{"compound": "LiTl2AgTe2", "space_group": "Ibam", "method": "r2SCAN+rVV10", "average Li Bader charge [e]": 0.88, "average Tl Bader charge [e]": 0.43, "average Ag Bader charge [e]": 0.11, "average Te Bader charge [e]": -0.92}
{"compound": "La4Te2S3", "space_group": "Cmce", "method": "r2SCAN+rVV10", "plasma frequency [eV]": 1.01, "vF,rms [×10⁵ m/s]": 2.25, "ρλ [×10⁻¹⁶ Ω m²]": 116, "plasma frequency along the direction where it is lowest [eV]": 0.72, "max. plasma freq. [eV]": 1.13, "product of bulk resistivity and mean free path (ρ0λ) along the optimal axis [×10⁻¹⁶ Ω m²]": 90.6}
{"compound": "silver copper fluoride (Ag3CuF6)", "space_group": "P21/c", "method": "r2SCAN+U", "formation energy per atom [eV per atom]": -1.44}
{"compound": "barium americium tantalum oxide (Ba3AmTa2O9)", "space_group": "P-3m1", "method": "r2SCAN", "volume magnetization μ0M [T]": 0.35, "spin polarisation at the Fermi level [%]": 100}
{"compound": "VNi2Zn", "space_group": "Fm-3m", "method": "r2SCAN", "local magnetic moment on V [Bohr magnetons]": 0.67, "local magnetic moment on Ni [Bohr magnetons]": 0.26}
{"compound": "La3Pt4Ga2 intermetallic", "space_group": "C2/m", "method": "r2SCAN", "real relative permittivity (n² − k²) at 633 nm": -3.6, "imaginary relative permittivity (2nk) at 633 nm": 14}
{"compound": "ZrTi3Rh2", "space_group": "P4mm", "method": "r2SCAN", "R(450 nm) [%]": 56, "R(550 nm) [%]": 63, "R(633 nm) [%]": 60, "R(650 nm) [%]": 60}
{"compound": "Ba2LaPt", "space_group": "Amm2", "method": "r2SCAN+rVV10", "ρ × λ (worst axis) [×10⁻¹⁶ Ω m²]": 45.3, "current spin polarization [%]": -1}